DFT results

formula; system; method; remark; result
amorphous In-Zn mixed oxide with a molar In-to-Zn ratio of 1:5; "Zn atom (bonded to 3 O and 1 H; to 3 O without the defect; 1.72 Å from the defect) at two interstitial H from a split H2 (charge 0; as one H on metal and a hydroxyl; the metals nearest to either H are Zn at 1.7 Å, Zn at 1.7 Å, Zn at 2.3 Å, Zn at 2.4 Å and Zn at 2.6 Å)"; LAK on r2SCAN geometries; "such values missed their lab check; a learned potential made the glass"; C_Q (e²qQ/h) of ⁶⁷Zn 21.2 MHz
amorphous Ga-Zn mixed oxide with a molar Ga-to-Zn ratio of 1:5; "Zn atom (bonded to 4 O; 3.48 Å from the defect) at an O vacancy (charge +2; the missing O was bonded to 1 Ga and 2 Zn; nearest metals Zn at 2.2 Å, Zn at 2.3 Å, Ga at 2.7 Å, Ga at 3.1 Å and Zn at 3.3 Å)"; HSE06 on r2SCAN geometries; "such values missed their lab check; a learned potential made the glass; includes a lasting rearrangement of the glass"; C_Q (e²qQ/h) of ⁶⁷Zn -13.7 MHz
amorphous Ga-Zn oxide (Ga:Zn = 1:1); "Zn atom (bonded to 4 O; 3.40 Å from the defect) at an O vacancy (charge +2; the missing O was bonded to 1 Ga and 2 Zn; nearest metals Zn at 1.9 Å, Ga at 2.4 Å, Zn at 2.4 Å, Ga at 2.7 Å and Zn at 2.8 Å)"; LAK on r2SCAN geometries; "such values missed their lab check; a learned potential made the glass"; C_Q (e²qQ/h) of ⁶⁷Zn -18.9 MHz
amorphous In-Zn mixed oxide with a molar In-to-Zn ratio of 1:2; "Zn atom (bonded to 5 O; 3.70 Å from the defect) at an O vacancy holding one H (charge +1; as H on metal; the missing O was bonded to 5 Zn; nearest metals Zn at 1.9 Å, Zn at 2.0 Å, Zn at 2.1 Å, Zn at 2.4 Å and Zn at 2.5 Å)"; DFT (r2SCAN); "such values missed their lab check; a learned potential made the glass"; "C_Q (e²qQ/h) of ⁶⁷Zn -32.2 MHz; quadrupolar asymmetry parameter ηQ 0.53"
amorphous Ga-Zn mixed oxide with a molar Ga-to-Zn ratio of 1:2; "Zn atom (bonded to 4 O; to 3 O without the defect; 3.66 Å from the defect) at an O vacancy holding two H (charge 0; as two H on metals; the missing O was bonded to 2 Ga and 1 Zn; nearest metals Zn at 1.7 Å, Ga at 2.3 Å, Ga at 2.3 Å, Zn at 3.4 Å and Ga at 3.4 Å)"; HSE06 on r2SCAN geometries; "such values missed their lab check; a learned potential made the glass; the sign means little, as η is near 1"; C_Q (e²qQ/h) of ⁶⁷Zn 31.5 MHz
amorphous In-Ga-Zn oxide (In:Ga:Zn = 2:1:3); "Zn atom (bonded to 4 O; 3.73 Å from the defect) at interstitial H (charge -1; as a hydroxyl; nearest metals Zn at 2.2 Å, In at 2.4 Å, In at 2.6 Å, Zn at 2.7 Å and Zn at 2.8 Å)"; LAK on r2SCAN geometries; "such values missed their lab check; a learned potential made the glass; it may ionize in a larger cell; metals trap two of the electrons, and in HSE06 such forms are almost never as stable as charge +1"; C_Q (e²qQ/h) of ⁶⁷Zn -25.1 MHz
amorphous In-Ga-Zn oxide (In:Ga:Zn = 1:1:4); "Zn atom (bonded to 4 O; 3.28 Å from the defect) at an O vacancy holding one H (charge +1; as H on metal; the missing O was bonded to 1 Ga and 2 Zn; nearest metals Ga at 1.8 Å, Zn at 2.1 Å, Zn at 2.8 Å, Zn at 3.2 Å and Zn at 3.3 Å)"; HSE06 on r2SCAN geometries; "such values missed their lab check; a learned potential made the glass"; C_Q (e²qQ/h) of ⁶⁷Zn -16.9 MHz